Computed values

At the PBEsol on HSE06 geometries level, a N interstitial defect adjacent to interstitial C (N_i–C_i) in 4H-SiC (4H polytype, charge 0, spin 1/2, about C1 symmetry, nucleus: C with 2 C at 1.43 to 1.50 Å and 1 Si at 1.72 Å, part of the defect and with the most spin) (remark: this charge is never the stable one) shows an isotropic HFCC for ¹³C of 30.9 MHz, a dipolar part of the ¹³C hyperfine interaction, (A∥ − A_iso)/2 of 40.7 MHz and a ∫(ρ↑ − ρ↓) dV over the atom's Voronoi cell of 0.406 electrons.

According to HSE06, a substitutional As atom (As_C) in C (Fd-3m, cubic) (charge 0, spin 1/2, about C3v symmetry, nucleus: C with 4 C at 1.54 to 1.56 Å, 2.93 Å from the atom with the most spin, mean of 3 alike) (remark: the cell is far too small for this state) has an isotropic HFCC for ¹³C of 27.3 MHz, a dipolar part of the ¹³C hyperfine interaction, (A∥ − A_iso)/2 of 0.18 MHz, a ∫(ρ↑ − ρ↓) dV over the atom's Voronoi cell of 0.008 electrons and an atomic s spin population ρ_s (PAW sphere) of 0.003 electrons.